DFT results

formula  space group  case  method  result
tetragonal Nb₅Si₃  No. 140  spin-orbit: if heavy  DFT (r2SCAN)  electron-phonon-coupling-weighted log-average phonon energy 24.0 meV; product λ⟨ω²⟩ of EPC constant and mean square phonon frequency in r2SCAN, with any SOC correction 229 meV²
NaLiC12  Immm  spin-orbit: if heavy  DFT (r2SCAN)  electron-phonon-coupling-weighted log-average phonon energy 92.8 meV; clean-limit λ_L (r2SCAN, SOC-corrected where applicable) 43 nm; ξ_clean (r²SCAN, incl. spin-orbit coupling correction, if any) 497 nm; r2SCAN pairing gap variation over the Fermi surface, with spin-orbit correction if any 16 %; product λ⟨ω²⟩ of EPC constant and mean square phonon frequency in r2SCAN, with any SOC correction 7208 meV²
TiTc3  Fm-3m  spin-orbit: if heavy  DFT (r2SCAN)  electron-phonon-coupling-weighted log-average phonon energy 17.6 meV; clean-limit λ_L (r2SCAN, SOC-corrected where applicable) 59 nm; ξ_clean (r²SCAN, incl. spin-orbit coupling correction, if any) 26 nm; r2SCAN pairing gap variation over the Fermi surface, with spin-orbit correction if any 53 %; product λ⟨ω²⟩ of EPC constant and mean square phonon frequency in r2SCAN, with any SOC correction 342 meV²
hexagonal ScMoC₂  No. 194  -  DFT (PBEsol)  electron-phonon-coupling-weighted log-average phonon energy 25.8 meV; London magnetic penetration depth of the defect-free crystal 75 nm; intrinsic coherence length ξ_0 3 nm; superconducting gap variation over the Fermi surface 27 %; λ⟨ω²⟩ 2613 meV²
SrGaSn  P3m1  -  DFT (PBEsol)  electron-phonon-coupling-weighted log-average phonon energy 7.1 meV; London magnetic penetration depth of the defect-free crystal 74 nm; intrinsic coherence length ξ_0 97 nm; superconducting gap variation over the Fermi surface 44 %; λ⟨ω²⟩ 77 meV²
AlB2-type TaB₂  -  -  DFT (PBEsol)  electron-phonon-coupling-weighted log-average phonon energy 24.1 meV; London magnetic penetration depth of the defect-free crystal 29 nm; intrinsic coherence length ξ_0 60 nm; superconducting gap variation over the Fermi surface 44 %; λ⟨ω²⟩ 1581 meV²
cubic HoS  No. 225  -  DFT (PBEsol)  electron-phonon-coupling-weighted log-average phonon energy 12.6 meV; London magnetic penetration depth of the defect-free crystal 35 nm; intrinsic coherence length ξ_0 372 nm; superconducting gap variation over the Fermi surface 58 %; λ⟨ω²⟩ 195 meV²
BiPd4Te7  R3  -  DFT (r2SCAN)  electron-phonon-coupling-weighted log-average phonon energy 10.2 meV; clean-limit London penetration depth (r2SCAN) 87 nm; clean-limit coherence length (r2SCAN) 76 nm; Fermi-surface variation of the superconducting energy gap Δ calculated with r2SCAN 70 %; r2SCAN product λ⟨ω²⟩ of EPC constant and mean square phonon frequency 103 meV²